Computed values

formula & case & functional & largest carbon–tungsten–phosphorus bond angle [deg] \\
\hline
gaseous W(CO)4(PMe3)⁺ & doublet, cation of: tetracarbonyl(trimethylphosphine)tungsten & ωB97X-D3(BJ) & 171 \\